With r²SCAN, we obtain for InPb (space group Fddd) a volume of 29.0 Å³/atom.